When the breaking of the Ge-Si bond in a cluster model of SiGe, Ge(SiH3)2(OH)-SiH3, on reaction with OH⁻ in the aqueous phase (direct mechanism with no adduct intermediate, 3 additional explicit waters, etchant concentration 1 mol/L) is calculated with LC-ωPBE-D3(BJ)/SMD//B3LYP-D4 (remark: this method missed its lab check; the change with temperature is unreliable; ωB97M-V's barriers for Ge and SiGe are far above those from measured etch rates), the log10 of the Eyring rate per bond in s⁻¹ (80 °C, 1 mol/L of etchant) is -4.3.
When As substituting for Si next to C substituting for Si in α-quartz silica [P3221] (charge 0, spin 1/2, about C1 symmetry, nucleus: O with 1 Si at 1.62 Å and 1 As at 1.73 Å, 1.73 Å from the atom with the most spin, the lower in isotropic coupling's size of 2 such) is calculated with r²SCAN on HSE06 geometries (remark: this charge is never the stable one), the quadrupole coupling eQVzz/h of ¹⁷O is -8.02 MHz and the net spin on the atom (in its Voronoi cell) is 0.035 electrons.
When an O atom (neighbours Ga at 1.91 Å (which has 5 O), Ga at 1.94 Å (5 O), Ga at 1.96 Å (5 O)) in amorphous Ga2O3 (defect-free, quenched sample 4, 1 eV broadening, energy scale calibrated to ZnO's measured peak) is calculated with r²SCAN with a full core hole (remark: not checked against measurements; a learned potential made the glass), the peak cross-section of the O K-edge absorption (1st of 3 peaks) is 1.36 Mb, the peak cross-section of the O K-edge absorption (2nd of 3 peaks) is 0.86 Mb and the peak cross-section of the O K-edge absorption (3rd of 3 peaks) is 0.65 Mb.
When an O atom (bonded to 1 In, 1 Ga and 1 Zn; 3.22 Å from the defect) at an O vacancy (charge +2; the missing O was bonded to 1 In, 2 Ga and 1 Zn; nearest metals Ga at 2.4 Å, Zn at 2.5 Å, In at 2.5 Å, Ga at 2.8 Å and Ga at 3.6 Å) in amorphous 1:2:1 indium-gallium-zinc oxide is calculated with HSE06 on r²SCAN geometries (remark: such values missed their lab check; a learned potential made the glass), the quadrupole coupling C_Q of ¹⁷O is 5.12 MHz.
We ran PBEsol + Boltzmann transport with a constant mean free path on BaNi12B6 [R-3m] (r2SCAN structure) (remark: the same calculation in r2SCAN missed its lab check; a component's sign depends on the scattering that is assumed) and found that its ordinary weak-field Hall coefficient at 295 K (negative if electron-like) (field along a) is -1.80 ×10⁻¹⁰ m³/C, its ordinary weak-field Hall coefficient at 295 K (negative if electron-like) (field along c) is 0.639 ×10⁻¹⁰ m³/C and its ordinary weak-field Hall coefficient at 295 K (negative if electron-like) (averaged over directions) is -0.986 ×10⁻¹⁰ m³/C.
When the gas-phase dissociative electron attachment e⁻ + SeHPh → SeH + Ph⁻ is calculated with ωB97M-V//ωB97X-D3(BJ) (remark: not checked against measurements), the thermochemical threshold energy at 0 K is 2.01 eV.
We ran r²SCAN+rVV10 on acetic acid adsorbed on TiN(111) + 1 ML O (next-layer N sites) + 1/3 ML H (on O) (0.93 nm² surface unit cell) (remark: not checked against measurements) and found that its molecular adsorption energy (negative if bound) is -0.96 eV.
We ran r2SCAN meta-GGA on an In atom (bonded to 6 O; 3.67 Å from the defect) at an O vacancy (charge 0; the missing O was bonded to 3 In and 1 Zn; nearest metals In at 1.7 Å, In at 2.1 Å, Zn at 2.4 Å, In at 2.7 Å and Zn at 3.1 Å) in amorphous 4:2:3 indium-gallium-zinc oxide (remark: not checked against measurements; a learned potential made the glass; it may ionize in a larger cell; with the core hole its sign may differ) and found that its initial-state In 1s binding-energy shift (relative to its element's mean in the defect-free film) is 0.07 eV and its initial-state In 1s binding-energy shift (relative to the same atom without the defect) is 0.04 eV.